Computed values

[r2SCAN meta-GGA] orthorhombic Pd7Pt2In3 in Fmmm: mean Bader charge on palladium atoms = -0.23 e, mean Bader charge on platinum atoms = -0.52 e, mean Bader charge on indium atoms = 0.89 e
[r2SCAN meta-GGA] monoclinic NbAuGa in P21/m: mean Bader charge on niobium atoms = 0.64 e, mean Bader charge on gold atoms = -0.57 e, mean Bader charge on gallium atoms = -0.07 e
[r2SCAN meta-GGA] Co2MoGa in P4/mmm: mean Bader charge on cobalt atoms = -0.33 e, mean Bader charge on molybdenum atoms = 0.46 e, mean Bader charge on gallium atoms = 0.20 e
[r2SCAN meta-GGA] Na2ZnSi3O8 in P21: mean Bader charge on sodium atoms = 0.90 e, mean Bader charge on zinc atoms = 1.35 e, mean Bader charge on silicon atoms = 3.33 e, mean Bader charge on oxygen atoms = -1.64 e
[r2SCAN meta-GGA] tetragonal Ti2Ni2Cu in P4/mbm: mean Bader charge on titanium atoms = 1.41 e, mean Bader charge on nickel atoms = -1.17 e, mean Bader charge on copper atoms = -0.47 e
[r2SCAN meta-GGA] monoclinic Y6PtSe5 in C2/m: mean Bader charge on yttrium atoms = 1.76 e, mean Bader charge on platinum atoms = -2.82 e, mean Bader charge on selenium atoms = -1.55 e
[r²SCAN+rVV10] orthorhombic Hg3S2I2 in Imma: mean Bader charge on mercury atoms = 0.56 e, mean Bader charge on sulfur atoms = -0.41 e, mean Bader charge on iodine atoms = -0.44 e
[r2SCAN meta-GGA] tetragonal Zr2Co2Ir2ZnIn in P-4m2: mean Bader charge on zirconium atoms = 1.65 e, mean Bader charge on cobalt atoms = -0.28 e, mean Bader charge on iridium atoms = -1.69 e, mean Bader charge on zinc atoms = 0.26 e, mean Bader charge on indium atoms = 0.37 e
[r²SCAN+rVV10] monoclinic La6SbP2Te3 in C2/m: mean Bader charge on lanthanum atoms = 1.58 e, mean Bader charge on antimony atoms = -1.65 e, mean Bader charge on phosphorus atoms = -1.90 e, mean Bader charge on tellurium atoms = -1.35 e
[r²SCAN+rVV10] trigonal KCaPrCl6 in P-31c: mean Bader charge on potassium atoms = 0.88 e, mean Bader charge on calcium atoms = 1.60 e, mean Bader charge on praseodymium atoms = 2.18 e, mean Bader charge on chlorine atoms = -0.78 e
[r2SCAN meta-GGA] tetragonal SrMg2SnGe in I4mm: mean Bader charge on strontium atoms = 1.39 e, mean Bader charge on magnesium atoms = 1.48 e, mean Bader charge on tin atoms = -2.12 e, mean Bader charge on germanium atoms = -2.24 e
[r2SCAN meta-GGA] monoclinic Rh2InAs in P21/c: mean Bader charge on rhodium atoms = -0.38 e, mean Bader charge on indium atoms = 0.64 e, mean Bader charge on arsenic atoms = 0.12 e
[r²SCAN+rVV10] orthorhombic C2H2AgN7O4 in P212121: mean Bader charge on silver atoms = 0.75 e, mean Bader charge on carbon atoms = 0.47 e, mean Bader charge on oxygen atoms = -0.55 e, mean Bader charge on nitrogen atoms = 0.01 e, mean Bader charge on hydrogen atoms = 0.23 e
[r2SCAN meta-GGA] monoclinic Li3Y2AcS6 in C2/m: mean Bader charge on lithium atoms = 0.91 e, mean Bader charge on yttrium atoms = 2.03 e, mean Bader charge on actinium atoms = 2.05 e, mean Bader charge on sulfur atoms = -1.47 e
[r²SCAN+rVV10] rhombohedral CsRbAl2I8 in R-3: mean Bader charge on cesium atoms = 0.86 e, mean Bader charge on rubidium atoms = 0.85 e, mean Bader charge on aluminum atoms = 2.20 e, mean Bader charge on iodine atoms = -0.76 e
[r2SCAN meta-GGA] orthorhombic SrMg10Pd2 in Fmmm: mean Bader charge on strontium atoms = 1.26 e, mean Bader charge on palladium atoms = -3.27 e
[r2SCAN meta-GGA] orthorhombic Y6Pt5Cu in Immm: mean Bader charge on yttrium atoms = 1.72 e, mean Bader charge on platinum atoms = -1.87 e, mean Bader charge on copper atoms = -0.99 e
[r2SCAN meta-GGA] monoclinic Mg4GeS6 in Cc: mean Bader charge on magnesium atoms = 1.69 e, mean Bader charge on germanium atoms = 1.44 e, mean Bader charge on sulfur atoms = -1.37 e
[r2SCAN meta-GGA] rhombohedral Y4NiRu2 in R-3m: mean Bader charge on yttrium atoms = 1.42 e, mean Bader charge on nickel atoms = -1.12 e, mean Bader charge on ruthenium atoms = -2.29 e
[r2SCAN meta-GGA] cubic LaAl7 in Fm-3m: mean Bader charge on lanthanum atoms = 0.60 e, mean Bader charge on aluminum atoms = -0.09 e
[r²SCAN+rVV10] orthorhombic Ca2SnP in Cmcm: mean Bader charge on calcium atoms = 1.40 e, mean Bader charge on tin atoms = -0.84 e, mean Bader charge on phosphorus atoms = -1.97 e
[r2SCAN meta-GGA] tetragonal Ru3RhAl4 in I4/mmm: mean Bader charge on ruthenium atoms = -2.09 e, mean Bader charge on rhodium atoms = -2.02 e, mean Bader charge on aluminum atoms = 2.07 e
[r²SCAN+rVV10] monoclinic Ca4S3Cl2 in C2/m: mean Bader charge on calcium atoms = 1.53 e, mean Bader charge on sulfur atoms = -1.49 e, mean Bader charge on chlorine atoms = -0.83 e
[r2SCAN meta-GGA] half-Heusler MnPtSn in F-43m: mean Bader charge on manganese atoms = 0.92 e, mean Bader charge on platinum atoms = -1.53 e, mean Bader charge on tin atoms = 0.60 e
[r²SCAN+rVV10] C14H10O5 in C2/c: mean Bader charge on carbon atoms = 0.30 e, mean Bader charge on hydrogen atoms = 0.20 e, mean Bader charge on oxygen atoms = -1.23 e
[r²SCAN+U] trigonal BiCoRhO6 in P312: mean Bader charge on bismuth atoms = 2.31 e, mean Bader charge on cobalt atoms = 1.57 e, mean Bader charge on rhodium atoms = 1.79 e, mean Bader charge on oxygen atoms = -0.94 e
[r2SCAN meta-GGA] Sc4Zr5 in I4/mmm: mean Bader charge on scandium atoms = 1.03 e, mean Bader charge on zirconium atoms = -0.81 e
[r2SCAN meta-GGA] tetragonal BaLa2Mg3 in P4/mmm: mean Bader charge on barium atoms = 0.88 e, mean Bader charge on lanthanum atoms = 0.64 e, mean Bader charge on magnesium atoms = -0.72 e
[r2SCAN meta-GGA] hexagonal Ca3FeN3 in P63/m: mean Bader charge on calcium atoms = 1.42 e, mean Bader charge on iron atoms = 0.79 e, mean Bader charge on nitrogen atoms = -1.69 e
[r²SCAN+rVV10] orthorhombic BaNdAgS3 in Cmcm: mean Bader charge on silver atoms = 0.21 e, mean Bader charge on barium atoms = 1.50 e, mean Bader charge on neodymium atoms = 1.93 e, mean Bader charge on sulfur atoms = -1.22 e
[r2SCAN meta-GGA] orthorhombic HoMnB4 in Pbam: mean Bader charge on holmium atoms = 1.67 e, mean Bader charge on manganese atoms = 0.70 e, mean Bader charge on boron atoms = -0.59 e
[r2SCAN meta-GGA] tetragonal MgCuAu2 in P4/mmm: mean Bader charge on magnesium atoms = 1.63 e, mean Bader charge on copper atoms = 0.28 e, mean Bader charge on gold atoms = -0.96 e